{"compound": "NaB3As", "space_group": "P-3m1, No. 164", "method": "HSE06", "theoretical band gap [eV]": 3.02}
{"compound": "SnSi2O6", "space_group": "C2/c, No. 15", "method": "HSE06", "theoretical band gap [eV]": 5.30}
{"compound": "ordered Bi2Te0.5Se2.5", "space_group": "P2/m, No. 10", "method": "HSE06", "theoretical band gap [eV]": 0.95}
{"compound": "LiSiSe2", "space_group": "P-1, No. 2", "method": "r2SCANh", "theoretical band gap [eV]": 2.81}
{"compound": "MgUZr22O24N16", "space_group": "Pm, No. 6", "method": "r2SCANh", "theoretical band gap [eV]": 2.70}
{"compound": "Y2ZnF8", "space_group": "P2_1/c, No. 14", "method": "DD-r2SCANH with spin-orbit coupling", "theoretical band gap [eV]": 11.08}
{"compound": "Ba2Ta7O8NS", "space_group": "P4/nmm, No. 129", "method": "r²SCAN", "theoretical band gap [eV]": 0.00}
{"compound": "VNiPt", "space_group": "Cmcm, No. 63", "method": "r²SCAN", "theoretical band gap [eV]": 0.00}